Calculated properties

CoCl<sub>2</sub>, 2D form, +2.4% biaxial strain in its plane by r2SCAN -> ionization potential 7.06 eV
AlB5N6 in P-6m2 by PBE+D4 (remark: doubtful: it includes the strain energy of another functional's geometry) -> formation energy from the elements -0.81 eV atom⁻¹
tetragonal BaSc<sub>2</sub>ZrO<sub>6</sub> in P4/mmm by rSCAN -> formation energy from the elements -3.22 eV atom⁻¹
BaPbSn2O6 in Amm2 by PBE0 -> calculated E<sub>g</sub> (direct) 3.633 eV
SnGe7 in P-43m by GFN1-xTB (tight binding) -> density of electronic states g(E) within roughly 0.2 eV on either side of the Fermi level 0.044 states/eV per atom
trigonal Al<sub>2</sub>PAs in P3m1, -3% uniaxial strain along [0001] by PBEsol -> a-axis length 3.960 angstrom, cell length c 6.266 angstrom, D<sub>calc</sub> 3.119 g/cc, avg. NN distance r<sub>NN</sub> 2.376 angstrom, distance from aluminum to the closest atom in its first coordination shell 2.346 angstrom, maximum first-shell bond length around aluminum 2.429 angstrom
rhombohedral Sn in R-3 by PBE -> density of electronic states g(E) within roughly 0.2 eV on either side of the Fermi level 0.189 states/eV per atom
AlN in F-43m, -1.6% biaxial strain in the (001) plane by PBEsol -> D<sub>calc</sub> 3.296 g/cc, avg. NN distance r<sub>NN</sub> 1.886 angstrom, distance from nitrogen to the closest atom in its first coordination shell 1.886 angstrom, maximum first-shell bond length around nitrogen 1.886 angstrom, lattice strain Δd/d<sub>0</sub> of the (001) planes 1.696 %; vs lab value: unstrained AlN (hexagonal, P63mc): density 3.25 g/cm³ (293 K)